HSE06 run on SrAg2Te2 (P-3m1), (10-11) surface, 7.1 Å film finished: ionization energy = 4.92 eV